Crystal & Space group & System & Theory & Remark & Result & experiment \\
\hline
Ti2Ta2Cr2C3 & C2/m & on the lattice of Ti2Ta2Nb2C3 & r2SCAN meta-GGA & - & density of states within about 0.2 eV of the Fermi level 0.487 states/eV per atom & - \\
MgTl2CdF6 & P4/mmm & at 12 GPa & HSE06+BSE & - & refractive index at 589 nm with excitons 1.940 & - \\
orthorhombic AgCuHgGeSe₄ & Ama2, #40 & +1.2% [100] uniaxial strain & r2SCAN meta-GGA & - & density of states within about 0.4 eV of the Fermi level 0.404 states/eV per atom; energy relative to the unstrained cell 0.415 meV/atom; uniaxial stress, positive in tension 0.471 GPa & - \\
tetragonal GeIn₂Te₄ & I4̄m2, #119 & - & DFT (PBEsol) & - & formation energy -0.11 eV per atom & - \\
ZnAlSbSe & R3m & - & PET-OMat-S (machine-learned potential) & - & formation energy -0.41 eV per atom & - \\
tetragonal Hg-Sc-Zr compound HgSc₂Zr & P4/mmm, #123 & - & r²SCAN+rVV10 & - & calculated band gap 0.00 eV & - \\
tetragonal ordered SrZr₀.₅Ti₀.₅O₃ & P4/mmm, #123 & - & DD-r²SCANH & - & onset of strong absorption (10 per μm) 5.039 eV; reflectance at 589 nm 12.25 %; refractive index at 589 nm 2.077; extinction coefficient at 589 nm 0.000; refractive index at 193 nm 1.988; extinction coefficient at 193 nm 1.013 & - \\
B2 CoFe & Pm3̄m, #221 & +1.6% [001] uniaxial strain & WC & - & magnetic moment 2.22 μB per atom & unstrained CoFe (ordered CsCl type, Pm-3m): saturation moment per atom 2.5 μB (298 K, atomically ordered, approximate value) \\
monoclinic lutetium selenide Lu₆Se₅ & C2/m, #12 & (001) in-plane biaxial strain of -0.8% & r2SCAN meta-GGA & - & density of states within about 0.4 eV of the Fermi level 0.519 states/eV per atom; energy relative to the unstrained cell 1.180 meV/atom; mean in-plane stress, positive in tension -0.924 GPa & - \\
FeTl12 & Im-3 & - & DFT (PBEsol) & - & density of states within about 0.4 eV of the Fermi level 0.661 states/eV per atom; spin polarisation near the Fermi level -32.36 %; largest spin moment on one atom 2.887 μB & - \\
Al2V3Mo2 & R-3m & - & DFT (PBEsol) & without LO-TO splitting & highest zone-center phonon 379 cm⁻¹ & - \\
cubic Hf-Mn-Ir-Rh compound HfMnIrRh & F4̄3m, #216 & - & PET-OMat-S (machine-learned potential) & without LO-TO splitting & highest zone-center phonon 195 cm⁻¹ & - \\
Nb10Mo & C2/m & - & HSE06 hybrid DFT & - & calculated band gap 0.00 eV & - \\
HfZrGa2 & P21/c & - & PET-MAD-S 1.6 (machine-learned potential) & - & shear modulus (Hill average) 71.52 GPa; Young's modulus (Hill average) 177.6 GPa; highest zone-centre vibration of the computed cell 244.8 cm⁻¹; energy relative to the I-4m2 order 2.229 meV/atom; Poisson's ratio (Hill average) 0.241; longitudinal speed of sound in a polycrystal 4.822 km/s & - \\
monoclinic vanadium tantalum carbide V₂TaC₂ & C2/c, #15 & - & r²SCAN+D3(BJ)-ATM & - & formation energy -0.62 eV per atom & - \\
trigonal rubidium cadmium indium chloride RbCdInCl₆ & P312, #149 & - & optPBE-vdW & - & calculated band gap 3.35 eV & - \\